First-principles data

Crystal & Case & Method & Remark & Result \\
\hline
surface reaction RuCl₂(CO)₃_ads → RuCl(CO)₃_ads + Cl_ads on single-crystal Ru(0001) & - & r2SCAN+rVV10//rev-vdW-DF2 & this method puts whole depositions too far uphill & reaction energy with each species adsorbed separately -1.03 eV \\
reaction CH₂CCH* + O* → CH₂CC* + OH* on the Mo(111) surface & - & r2SCAN+rVV10//rev-vdW-DF2 & not checked against measurements & reaction energy with each species adsorbed separately 0.24 eV \\
amorphous SiO2 with 4.1 OH per nm² & reaction OH* + ethanedithiol → C2H5S2* + H2O (ethanedithiol = 1,2-ethanedithiol), 1.45 nm² cell & r2SCAN+rVV10 & not checked against measurements; one patch of a glass that a learned potential made; the slab has a lower form & ΔE_rxn (separated reactants → adsorbed products) -0.23 eV; overall reaction energy, separated reactants to separated products 0.45 eV; reaction energy from the separated reactants to the separated products, with the surface annealed 0.28 eV; energy cost of desorbing the volatile by-product 0.68 eV \\